Simulation summary

An O atom (bonded to 3 In; 3.35 Å from the defect) at interstitial H (charge -1; as H on metal; nearest metals In at 1.7 Å, Zn at 3.0 Å, Ga at 3.2 Å, Zn at 3.4 Å and Zn at 3.5 Å) in amorphous InGaZnO4 (cooled at 270 K/ps) was studied in HSE06 on r2SCAN geometries (remark: such values missed their lab check; a learned potential made the glass; usually not the lowest form at this charge), where its ¹⁷O QCC (C_Q) equals 5.58 MHz.